Calculated properties

Rh4Co4Hg4AlGa3 in P-43m; MACE-MPA-0 (machine-learned potential); incompressibility: 164 GPa
Sc$_{3}$Ru$_{2}$Cu in No. 123, (110) surface, film thickness 4.5 Å; HSE06 hybrid DFT (remark: doubtful: it includes the strain energy of another functional's geometry); surface energy per unit area: 1.84 J/m^2
In2Ga4P3Sb3 in P3m1; GAM; formation energy per atom: -0.09 eV per atom
PdNb2Se6 in C2/m, neutral Se vacancy (site 1 of 3), 45-atom cell, from the pure elements; HSE06+D3(BJ) (remark: doubtful: it includes the strain energy of another functional's geometry); E$_{form}$: 3.13 eV
YSc$_{4}$GaN$_{6}$ in No. 156; r2SCAN meta-GGA; volume per atom: 11.6 Å³ per atom
Mg$_{2}$Cd$_{4}$Se$_{3}$Te$_{3}$ in No. 8, antimony atom occupying a magnesium lattice site (next to 3 Se and 1 Te), 1-in-6 replacement; HSE06 hybrid DFT; substitution energy E$_{sub}$: 3.69 eV
Zn4Se2STe in I-42m; r2SCAN-L; CBM effective mass: 0.13 mₑ
ordered Hf$_{0.75}$Ti$_{0.25}$S$_{0.5}$Se$_{1.5}$ in No. 12, 2D form, 1 monolayer; HSE06+D3; IP: 6.05 eV
LaNiGa$_{3}$ in No. 119; HISS+SOC; N(E) within ~0.2 eV of E$_{F}$: 0.325 states/eV per atom
RhCo in No. 164, (10-10) surface, film thickness 11.3 Å; DFT (PBEsol); E$_{vac}$ − E$_{F}$: 4.83 eV
ordered Si$_{0.5}$Sn$_{0.5}$ in No. 69; BEEF-vdW; N(E) within ~0.4 eV of E$_{F}$: 0.124 states/eV per atom
TaRh$_{3}$, (111) slab, ca. 11 Å thick, outermost rhodium exchanged for zinc; DFT (PBEsol); mean nearest-neighbour (NN) spacing: 2.595 angstrom; separation of the outermost nuclei along the surface normal: 9.102 angstrom; first-neighbor distance from a substitutional site to the film's host atoms: 2.742 angstrom
beta-Ge$_{3}$N$_{4}$, manganese atom occupying a germanium lattice site, 1-in-18 replacement; DFT (PBEsol); substitution energy E$_{sub}$: 1.30 eV
SrGa$_{2}$B$_{2}$O$_{7}$ in No. 63, nitrogen atom occupying an oxygen lattice site (site 4 of 4), 7.14% N doping; HSE12 (remark: doubtful); calculated width of the largest electronic gap close to E$_{F}$: 2.988 eV
Sr$_{5}$Zn$_{2}$ in No. 15, (001) surface, film thickness 8.1 Å; SG4 (remark: doubtful: it includes the strain energy of another functional's geometry); surface energy per unit area: 0.49 J/m^2
Au$_{6}$In$_{3}$Sb$_{2}$ in No. 14; r2SCAN+D3(BJ)-ATM; N(E) within ~0.4 eV of E$_{F}$: 0.307 states/eV per atom
AgNCO in No. 11, palladium atom occupying a silver lattice site, 1-in-8 replacement; rVV10; lattice parameter a: 3.288 angstrom; unit-cell edge length b: 6.315 angstrom; average nearest-neighbor distance at the 2-coordinate dopant site: 2.063 angstrom; volumetric strain based on volume per atom: -1.330 %
Sr$_{2}$TaNbO$_{7}$ in No. 38; SevenNet-l3i5 (machine-learned potential); max. Γ phonon freq. (computed cell): 825.2 1/cm
SrMg$_{2}$CrN$_{4}$ in No. 31, (010) surface, film thickness 11.2 Å; HSE06 hybrid DFT; calculated minimum vertical band gap: 2.685 eV
Sc$_{2}$V$_{2}$Ge$_{2}$N in No. 139; DFT (PBEsol); N(E) within ~0.4 eV of E$_{F}$: 0.762 states/eV per atom
ordered Cd$_{0.125}$Zn$_{0.875}$Se$_{0.125}$Te$_{0.875}$ in No. 1, iodine atom occupying a tellurium lattice site (site 2 of 7), 1-in-14 replacement; HSE06 hybrid DFT; calculated width of the largest electronic gap close to E$_{F}$: 1.782 eV; calculated electronic gap between occupied and empty levels: 0.000 eV
In5Ga3Se8 in P3m1, Zn substituting for In (site 5 of 5), 1 in 15; SOGGA11 (remark: doubtful: it includes the strain energy of another functional's geometry); substitution energy E$_{sub}$: 1.54 eV
AgCu$_{3}$Al$_{3}$ in No. 160, tin atom occupying an aluminum lattice site (next to 3 Ag and 9 Al), 16.7% Sn doping; DFT (PBEsol); N(E) within ~0.4 eV of E$_{F}$: 0.322 states/eV per atom
ordered BaZnSi$_{0.5}$Sn$_{0.5}$ in No. 187, (11-20) surface, film thickness 6.7 Å; r2SCAN meta-GGA; surface energy per unit area: 0.79 J/m^2
Mg$_{2}$ZnTe$_{3}$ in No. 9, (010) surface, film thickness 6.7 Å; MVS; EA: 3.45 eV
RbKCd2As2 in P4mm, neutral Cd interstitial, 24-atom cell, from the pure elements; HSE06 hybrid DFT (remark: doubtful: it includes the strain energy of another functional's geometry); E$_{form}$: 2.52 eV
Be3ZnCd2Se3Te3 in P31m, (10-10) surface, 18.3 Å film; sX-LDA; IP: 5.96 eV
La$_{2}$BiTe in No. 141; DFT (PBEsol); N(E) within ~0.4 eV of E$_{F}$: 0.508 states/eV per atom
Li$_{8}$N$_{2}$Te in No. 109, chlorine atom occupying a tellurium lattice site, 1-in-4 replacement; r2SCAN meta-GGA (remark: doubtful: the result may have an error that comes from the set-up or the analysis); average nearest-neighbor distance at the 12-coordinate dopant site: 2.974 angstrom
FrInO$_{2}$ in No. 122, (110) surface, film thickness 6.7 Å; r2SCAN meta-GGA; IP: 4.57 eV
Ti$_{3}$FeIr$_{2}$ in No. 123, (101) surface, film thickness 11.2 Å; r2SCAN+rVV10; surface energy per unit area: 3.06 J/m^2
ordered Mg$_{0.4}$Cd$_{0.2}$Zn$_{0.4}$Se in No. 119, (100) surface, film thickness 8.2 Å; HISS; calculated electronic band gap: 3.21 eV